Computed values

Formula	Symmetry	Case	Functional	Remark	Vibrational frequency in the harmonic approximation [cm⁻¹]
quartz (SiO2)	P3221	pair made of silicon-site carbon and silicon-site magnesium (C_Si–Mg_Si), charge -2, C1 symmetry, local vibrational mode: the 2nd highest of 4, mostly of atoms other than the defect's C, in a phonon gap	PBEsol at r2SCAN's lattice	its lab check passed, but had no case like this	956
(0001) face of beta-Si3N4 carrying 6.0 NH2 sites and 6.0 NH sites per nm²	-	band of the twist of NH2 bonded to Hf and Si (one mode per cell) at the reacting site after the step N-H* + Hf(NEtMe)4 → N-Hf(NEtMe)3* + HNEtMe, 1.5 nm² supercell	rev-vdW-DF2	such values missed their lab check in r2SCAN+rVV10; the product may have lower forms	924